Simulation summary

* am-InGaZnO4, O atom (bonded to 2 In and 2 Ga; 2.70 Å from the defect) at an O vacancy holding one H (charge +1; as H on metal; the missing O was bonded to 3 In and 1 Zn; nearest metals In at 2.1 Å, In at 2.3 Å, In at 2.4 Å, Zn at 2.4 Å and Zn at 3.0 Å): LAK on r2SCAN geometries (remark: such values missed their lab check; a learned potential made the glass) quadrupole coupling C_Q of ¹⁷O 1.89 MHz